Formula & Theory & Remark & Activation enthalpy at 298 K (from separated reactants, singlet path) [kJ/mol] \\
\hline
gas-phase formation of In(SiH$_3$)(CH$_3$)$_2$ and CH$_4$ from In(CH$_3$)$_3$ and SiH$_4$ by silylation & PW6B95-D3(BJ)//ωB97X-D3(BJ) & not checked against measurements & 143.7 \\